crystal & space group & case & functional & result \\
\hline
trigonal InAl5P3Sb3 & P3m1 & -1.6% biaxial strain in the (0001) plane & rSCAN & density of electronic states g(E) within roughly 0.4 eV on either side of the Fermi level 0.071 states/eV per atom \\
tetragonal USb2 & P4/nmm & +1.5% uniaxial strain along [100] & vdW-DF-cx+SOC & density of electronic states g(E) within roughly 0.4 eV on either side of the Fermi level 1.706 states/eV per atom \\
HfMoZr4N6 & Pm & +2.4% uniaxial strain along [001] & HSE06 & density of electronic states g(E) within roughly 0.4 eV on either side of the Fermi level 0.250 states/eV per atom \\
monoclinic RePt3S8 & C2/m & - & r2SCAN+rVV10 & density of electronic states g(E) within roughly 0.4 eV on either side of the Fermi level 0.317 states/eV per atom \\
orthorhombic SrTi2O4 & Cmcm & on the lattice of CaTi2O4 & r²SCAN & density of electronic states g(E) within roughly 0.4 eV on either side of the Fermi level 0.384 states/eV per atom \\
orthorhombic Pd5Bi & Cmme & - & r²SCAN & density of electronic states g(E) within roughly 0.4 eV on either side of the Fermi level 0.698 states/eV per atom; Hill-averaged shear modulus G_H 35.69 GPa; Hill Young's modulus E_H 99.32 GPa; Poisson's ratio (Hill) 0.392; aggregate compressional wave velocity V_P 3.998 km/s; transverse sound velocity v_t of the polycrystalline aggregate 1.688 km/s \\
ZrNb2WSe8 & Pmm2 & on the lattice of VNb2WSe8 & LDA & density of electronic states g(E) within roughly 0.4 eV on either side of the Fermi level 0.590 states/eV per atom \\
NbW2Al & I4/mmm & - & r²SCAN & density of electronic states g(E) within roughly 0.4 eV on either side of the Fermi level 0.854 states/eV per atom \\